Ca₆Sn₂O (Fm3̄m), Ga at an interstitial site by the study of a defect (r2SCAN, against HSE06's band edges) → E_f(defect) at E_F = (E_V + E_C)/2 for the most favorable chemical potentials 3.26 eV, interstitial E_f at E_F = E_g/2 (elemental chemical potential) 1.97 eV
KCuSn₃ (I4mm), (103) slab by r2SCAN (remark: on the first side of (103), next to Cu) → dissociation barrier of adsorbed CH₄ (r2SCAN) 1.63 eV, CH₄ dissociation barrier starting from the gas-phase molecule at the r2SCAN level 1.491 eV, TS energy for CH₄ bond scission calculated with the r2SCAN meta-GGA 1.49 eV